First-principles data

- AsCa2MgSb (space group Cmc21): r2SCAN formation enthalpy -1.17 eV/atom
- C4CuGaN3P (space group R3m): PBEsol bulk elastic modulus 50 GPa
- Ti8Fe2ZnCd (space group I4/mmm), -0.75% uniaxial strain along [001]: PBEsol volume per atom 15.2 Å³ per atom
- BaCuSb (space group Cmcm): HISS volume per atom 29.4 Å³ per atom
- Al5BN6 (space group P31m), uniaxial strain ε = +2% along [0001]: PET-OMat-S+D3(BJ) (machine-learned potential) volume per atom 9.7 Å³ per atom
- AlGa3PAs2Sb (space group P1): HSE06 density ρ 4.723 g/cm3, mean NN distance 2.444 Å, cell length a 5.745 Å, b-axis length 5.745 Å, unit-cell parameter c 7.029 Å, average distance from Ga to its 4 nearest neighbors 2.489 Å
- AgAsO4Zn (space group I-4): PBEsol lowest zone-centre optic mode frequency (negative when imaginary) 47.89 cm-1
- MgAl2Se4 (space group R-3m), on the lattice of MgAl2S4: DD-RSH-CAM theoretical minimum direct band gap 3.087 eV